Calculated properties

At the SCAN+rVV10 level, tetragonal zinc titanium nitride (I-42d, no. 122) (sheared by +1.12% between the [001] and [100] axes) shows a theoretical smallest direct gap of 2.839 eV.